First-principles data

Task: estimate the r2SCAN result for Re diffusion along the coincidence interface of Mo(110) with Ti-terminated TiN(111) (matched at 14:13 surface cells, rotated by 0.8°, TiN strained by 0.2% and -2.7%) (remark: this method missed its lab check; an idealized interface).
Answer: energy of substitutional Re above the most favourable Re configuration there 0.00 eV, relative energy of the substitutional Re–vacancy pair on Mo sites, referenced to the most stable Re state there 2.78 eV and ΔE of the Re interstitial or interstitialcy vs. the most stable Re configuration there 4.76 eV

Task: estimate the r2SCAN result for Re diffusion along the Σ5 (210)[001] symmetric tilt grain boundary in bcc Mo (remark: this method missed its lab check).
Answer: energy of substitutional Re above the most favourable Re configuration there 0.00 eV and ΔE of the Re interstitial or interstitialcy vs. the most stable Re configuration there 1.84 eV